Simulation summary

rev-vdW-DF2 gives BrGe2N [Pmn2_1, no. 31] a volume of 19.3 Å³/atom.
GGA-PBEsol gives Al4As5Ga4P3 [Pm, no. 6] (+0.8% uniaxial strain along [010]) a volume of 21.9 Å³/atom.